Calculated properties

| Formula | Symmetry | System | Method | Remark | Result |
|---|---|---|---|---|---|
| BaSrNb2O6 | Fm-3m | - | PBE | - | electronic density of states near the Fermi level (within about 0.4 eV) 0.258 states/eV per atom |
| Si$_4$TaTi$_3$ | #47 | Sn dopant on a Si site (site 2 of 2), dopant: Sn, 6.25% | optB88-vdW | - | electronic density of states near the Fermi level (within about 0.4 eV) 0.597 states/eV per atom |
| BaHfO$_6$SrTa | #216 | Cr dopant on a Ta site, substitution level 1/4 | PBE | doubtful | electronic density of states near the Fermi level (within about 0.4 eV) 0.144 states/eV per atom; spin polarisation in the vicinity of the Fermi level -16.99 % |
| C$_5$NTi$_6$ | #164 | Hf dopant on a Ti site (site 3 of 3), dopant: Hf, 16.7% | PBE | - | electronic density of states near the Fermi level (within about 0.4 eV) 0.212 states/eV per atom |